Calculated properties

- Co3Cs2S4 (Ibam): r2SCAN meta-GGA E(VB) − E(VB−1) in the spin channel of the valence-band maximum 0.07 eV
- F6FeLa (Fm-3m): r²SCAN+U E(VB) − E(VB−1) in the spin channel of the valence-band maximum 0.01 eV